Task: estimate the ωB97X-D3(BJ) result for the transition state of the gas-phase abstraction Cu(P(CH3)3)Cp + CH3 → Cu(P(CH2)(CH3)2)Cp + CH4 (doublet pathway).
Answer: unsigned imaginary frequency ν$_i$ 1845 cm-1, net charge of the first reactant fragment from Hirshfeld population analysis -0.01 e and spin density summed over the first reactant's atoms 0.50

Task: estimate the ωB97X-D3(BJ) result for the transition state of the gas-phase ligand exchange NbCp(CO)4 + AlCl3 → NbCl(CO)4 + AlCpCl2 (reaction step 1 of 2 on the singlet potential energy surface).
Answer: unsigned imaginary frequency ν$_i$ 104 cm-1 and net charge of the first reactant fragment from Hirshfeld population analysis 0.26 e

Q: What does ωB97X-D3(BJ) give for the transition state of the gas-phase ligand exchange GaF3 + Si(CH3)3(N(CH3)2) → Ga(N(CH3)2)F2 + SiF(CH3)3 (along the singlet reaction coordinate)?
A: The unsigned imaginary frequency ν$_i$ is 118 cm-1 and the net charge of the first reactant fragment from Hirshfeld population analysis is -0.15 e.

Q: What does ωB97X-D3(BJ) give for the transition state of the gas-phase ligand exchange Sb(N(CH3)2)3 + Zn(C2H5)2 → Sb(N(CH3)2)2(C2H5) + Zn(N(CH3)2)(C2H5) (along the singlet reaction coordinate)?
A: The unsigned imaginary frequency ν$_i$ is 116 cm-1, the N–Zn bond length (additional bond between the reactants) is 2.11 Å, the N-Zn MBO (additional reactant–reactant bond) is 0.34 and the net charge of the first reactant fragment from Hirshfeld population analysis is -0.07 e.

Task: estimate the ωB97X-D3(BJ) result for the transition state of the gas-phase abstraction Rh(Me-amd)(CO)2 + Br → Rh(CH3NC(CH2)NCH3)(CO)2 + HBr (doublet path; Me-amd: N,N'-dimethylacetamidinate).
Answer: unsigned imaginary frequency ν$_i$ 474 cm-1, net charge of the first reactant fragment from Hirshfeld population analysis 0.14 e and spin density summed over the first reactant's atoms 0.73

Q: What does ωB97X-D3(BJ) give for the transition state of the gas-phase protolysis SiI(CH3)3 + HI → SiI2(CH3)2 + CH4 (singlet path)?
A: The unsigned imaginary frequency ν$_i$ is 237 cm-1, the Si–H bond length (additional bond between the reactants) is 1.82 Å, the Si-H MBO (additional reactant–reactant bond) is 0.19 and the net charge of the first reactant fragment from Hirshfeld population analysis is 0.31 e.

Q: What does ωB97X-D3(BJ) give for the transition state of the gas-phase protolysis PtF6 + N2H4 → Pt(NH2NH)F5 + HF (triplet path)?
A: The unsigned imaginary frequency ν$_i$ is 232 cm-1, the net charge of the first reactant fragment from Hirshfeld population analysis is -0.44 e and the spin density summed over the first reactant's atoms is 1.16.

Q: What does ωB97X-D3(BJ) give for the transition state of the gas-phase abstraction RuF5 + CH3 → RuF4 + CH3F (quintet path)?
A: The unsigned imaginary frequency ν$_i$ is 613 cm-1, the Ru–C bond length (additional bond between the reactants) is 2.47 Å, the Ru-C MBO (additional reactant–reactant bond) is 0.42, the net charge of the first reactant fragment from Hirshfeld population analysis is -0.34 e and the spin density summed over the first reactant's atoms is 3.77.

Q: What does ωB97X-D3(BJ) give for the transition state of the gas-phase oxidative addition Ru(CH2CHCH2)2 + SiH2Cl2 → Ru(CH2CHCH2)2(SiH2Cl)Cl (singlet path, step 2 of 2)?
A: The unsigned imaginary frequency ν$_i$ is 163 cm-1, the Ru–H bond length (additional bond between the reactants) is 1.81 Å, the Ru-H MBO (additional reactant–reactant bond) is 0.31, the C–Si bond length (additional bond between the reactants) is 2.41 Å, the C-Si MBO (additional reactant–reactant bond) is 0.39 and the net charge of the first reactant fragment from Hirshfeld population analysis is 0.17 e.

Q: What does ωB97X-D3(BJ) give for the transition state for the gas-phase protolysis reaction SiHI(CH$_3$)$_2$ + HI → SiHI$_2$CH$_3$ + CH$_4$ (along the singlet reaction coordinate)?
A: The unsigned imaginary frequency ν$_i$ is 252 cm-1, the Si–H bond length (additional bond between the reactants) is 1.80 Å, the Si-H MBO (additional reactant–reactant bond) is 0.20 and the net charge of the first reactant fragment from Hirshfeld population analysis is 0.29 e.

Q: What does ωB97X-D3(BJ) give for the transition state for the gas-phase protolysis reaction Al(CH$_3$)(NH$_2$)$_2$ + NH$_3$ → Al(NH$_2$)$_3$ + CH$_4$ (along the singlet reaction coordinate)?
A: The unsigned imaginary frequency ν$_i$ is 1481 cm-1, the Al–H bond length (additional bond between the reactants) is 1.81 Å, the Al-H MBO (additional reactant–reactant bond) is 0.17 and the net charge of the first reactant fragment from Hirshfeld population analysis is -0.04 e.

Q: What does ωB97X-D3(BJ) give for the transition state for the gas-phase protolysis reaction Ga(CH$_3$)$_3$ + PH$_3$ → Ga(CH$_3$)$_2$(PH$_2$) + CH$_4$ (along the singlet reaction coordinate)?
A: The unsigned imaginary frequency ν$_i$ is 1343 cm-1, the Ga–H bond length (additional bond between the reactants) is 1.73 Å, the Ga-H MBO (additional reactant–reactant bond) is 0.22 and the net charge of the first reactant fragment from Hirshfeld population analysis is 0.03 e.

Q: What does ωB97X-D3(BJ) give for the transition state for the gas-phase protolysis reaction BBr$_3$ + HN(CH$_3$)$_2$ → BBr$_2$N(CH$_3$)$_2$ + HBr (along the singlet reaction coordinate)?
A: The unsigned imaginary frequency ν$_i$ is 252 cm-1 and the net charge of the first reactant fragment from Hirshfeld population analysis is -0.33 e.